Calculated properties

crystal & space group & method & energy of mixing from GaAlAs2 and GaAlP2 in the Pmc21 structure [meV/atom] \\
\hline
Ga₂Al₂As₃P & No. 6 & LDA & 4.586 \\